atomistic model 3 of SiO2 on the basal planes of 4H-SiC, added P atom (bonded to 3 C at 1.80 to 1.83 Å; 0.8 Å into the 4H-SiC from the interface at the Si face (0001) of 4H-SiC) at a Si dangling bond (backed by three C) with P in place of the Si (charge +1; spin moment 1 μB; 0.8 Å into the 4H-SiC from the interface at the Si face (0001) of 4H-SiC) in a stack
functional: DFT-HSE06
remark: one small model of the interface
ground-state intrinsic atomic orbital charge q_IAO of P: 0.96 e